Calculated properties

r²SCAN ΔSCF on r²SCAN+rVV10 geometries predicts that an I atom (bonded to Hf, and to Ti of the surface; one of 4 alike) of intact adsorbed HfI4 on pristine TiN (100) facet (coverage 0.86 × 10¹⁴ cm⁻²) (remark: not checked against measurements) has a core-level I 3d5/2 binding-energy shift (relative to I bonded to Hf in gaseous HfI4, after adding the adsorbate-free surface's work function) of -3.35 eV, an initial-state part of the I 3d5/2 shift (relative to I bonded to Hf in gaseous HfI4, after adding the adsorbate-free surface's work function) of -1.41 eV and a final-state (screening) part of the I 3d5/2 shift (relative to I bonded to Hf in gaseous HfI4, after adding the adsorbate-free surface's work function) of -1.94 eV.
ωB97M-V/SMD//B3LYP-D4 gives H2O + Si(OH)(PH2)(SiH3)2 → Si(OH)2(PH2)(SiH3) + SiH4 (in water) (un-ionized molecules at 1 M in pure water, without explicit solvation) (remark: checked against only a few measurements) a Gibbs energy of reaction at 25 °C of -107.1 kJ/mol and an electronic energy of reaction of -91.9 kJ/mol.
DFT-r2SCAN gives an O atom (bonded to 2 In and 1 Ga; 2.93 Å from the defect) at interstitial H (charge -1; as H on metal; nearest metals Zn at 1.7 Å, In at 1.9 Å, In at 3.4 Å, Zn at 3.5 Å and Ga at 3.5 Å) in underdense amorphous InGaZnO4 of density 4.75 g/cm³ (remark: not checked against measurements; a learned potential made the glass; usually not the lowest form at this charge; includes a lasting rearrangement of the glass; without the cell's charged background, about 0.2 eV higher per unit of positive charge; with the core hole its sign may differ) an initial-state O 1s binding-energy shift (relative to its element's mean in the defect-free film) of -0.19 eV and an initial-state O 1s binding-energy shift (relative to the same atom without the defect) of -0.30 eV.
r²SCAN-D4//PBE0-D3(BJ) predicts that the gas-phase reaction PH2(OMe) → PH3 + HCHO (remark: not checked against measurements) has a reaction enthalpy at 298 K of 84.4 kJ/mol.
HISS predicts that an O vacancy with added NH near the interface of HfO2/SiO2 on Si0.75Ge0.25(001) strained to Si (in amorphous SiO2 on top of Si0.75Ge0.25(001), 0.1 Å away from their boundary, interface 1) (remark: one site in one model; not checked against measurements) has a binding energy (positive if bound) relative to a free NH radical (charge 0 before and after) of 5.42 eV, a binding energy (positive if bound) relative to a free NH radical (Fermi level at the VBM of Si0.75Ge0.25) of 5.42 eV, a binding energy (positive if bound) relative to a free NH radical (Fermi level at mid-gap of Si0.75Ge0.25) of 5.42 eV and a binding energy (positive if bound) relative to a free NH radical (Fermi level at the CBM of Si0.75Ge0.25) of 5.42 eV.
DFT-r2SCAN predicts that wurtzite-type Zn0.67Mg0.33O with beryllium substituted on 16.7% of the cation sites (fully relaxed, one Zn24Mg16Be8O48 SQS, lowest unconstrained polarization switching pathway found for 48 f.u.) (remark: not checked against measurements) has a switching barrier of 42.1 meV per formula unit.
r²SCAN+rVV10 gives O3 on the siloxane-terminated α-quartz SiO2(0001) surface (molecular adsorption, coverage 0.70 nm⁻²) a deformation energy of the surface of 0.00 eV, a deformation energy of the adsorbate of 0.00 eV, an interaction energy of the deformed adsorbate and surface of -0.24 eV, a nonlocal dispersion term of the adsorption energy of -0.12 eV, a zero-point energy change on adsorption of 0.03 eV and a highest harmonic wavenumber of the adsorbate of 1241 cm-1.
HSE06 (relaxed in HSE06) predicts that interstitial F in amorphous Ga-Zn oxide (Ga:Zn = 1:5) (at a site where it rests at charge -1 as a fluoride ion, with F bonded to Zn at 2.02 Å, Zn at 2.04 Å, Zn at 2.37 Å, Fermi level at the conduction band minimum, against ½F2) (remark: a learned potential made the glass; not checked against measurements; one site in one model; includes a lasting rearrangement of the glass) has a formation energy (charge -1) of -3.43 eV.
RPBE//rev-vdW-DF2 gives the reaction cyclo[C(CHC)CCHCHCH]* → cyclo[C(CHC)CCCHCH]* + H* on Rh(211) an activation barrier from the adsorbed reactant of 0.73 eV.
scalar-relativistic r²SCAN predicts that a single gas-phase pair of neutral Xe and Lu atoms (lowest state found, referenced to the free atoms) (remark: not checked against measurements) has an interaction energy (0.4 Å apart) of 8303.9 eV, an interaction energy (0.45 Å apart) of 5710.6 eV, an interaction energy (0.5 Å apart) of 4057.8 eV, an interaction energy (0.6 Å apart) of 2203.4 eV, an interaction energy (0.7 Å apart) of 1256.1 eV and an interaction energy (0.8 Å apart) of 743.3 eV.
rev-vdW-DF2 predicts that CH3NH(a) → CH3(a) + NH(a), NiAl(110), Al/Ni termination (remark: this method missed its lab check) has an activation barrier from the adsorbed reactant of 1.66 eV.
PBE0-D3(BJ)/SMD//B3LYP-D4 gives the aqueous oxidation of the Si-H bond of Si(BH3⁻)(SiH3)(OH)-H (a cluster model of silicon with boron) by HO2⁻ (3 additional explicit water molecules, 1 M etchant, stepwise oxidation) (remark: this method missed its lab check; continuum solvation is poor at so high a charge) a Gibbs energy barrier at 25 °C (largest rise from the reactants or any minimum reached first) of 84.5 kJ/mol and a log10 of the Eyring rate per bond in s⁻¹ (25 °C, 1 mol/L of etchant) of -2.0.
HSE06 at r²SCAN's lattice predicts that an In–C defect pair (In_Hf–C_O) in monoclinic HfO2 (charge 0, at a 3-fold site of O, C1 symmetry, local vibrational mode: the only one, mainly a stretch of O-C) (remark: its lab check passed, but had no case like this) has a harmonic wavenumber of 932 cm-1.
scalar-relativistic r²SCAN predicts that a single gas-phase pair of neutral Cr and Zr atoms (lowest-energy state found, separate α and β spatial orbitals) has a net number of unpaired spins (0.25 Å apart) of 2, a net number of unpaired spins (0.35 Å apart) of 4, a net number of unpaired spins (0.4 Å apart) of 4, a net number of unpaired spins (0.45 Å apart) of 2, a net number of unpaired spins (0.5 Å apart) of 0.00 and a net number of unpaired spins (0.6 Å apart) of 0.00.
RPBE on rescaled r²SCAN geometries gives a free-standing (111) nanofilm (thickness 0.71 nm) of Al3 Sc1 (Pm-3m) (slab of 3 atomic layers, ordered F adlayer (3.5 atoms/nm²) on the top surface, 300 K, transport along [1-21]) (remark: not checked against measurements) a ballistic conductance per width of 2.67 G₀/nm, a ballistic conductance per cross-sectional area of 0.289 ×10¹⁵ S/m², a ratio to the bulk's ballistic conductance per area of 0.520, a ratio to the bulk's conductivity (at the same constant relaxation time) of 0.226 and a ratio to the clean film's ballistic conductance (along the same crystal direction) of 0.824.
r²SCAN+rVV10 + transition-state theory with a kT/h prefactor gives a Si dangling bond back-bonded to three O atoms near the interface of SiO2 on Si0.75Ge0.25(001) strained to Si (3.6 Å into the amorphous SiO2 from interface 2, total charge 0, reaction: Si-H + HF → Si-F + H2) (remark: one path at one site in one model; the products have a lower arrangement; not checked against measurements) a log10 of the zero-point-corrected reverse rate per second (at 125 °C) of -20.1 and a log10 of the zero-point-corrected reverse rate per second (at 400 °C) of -6.4.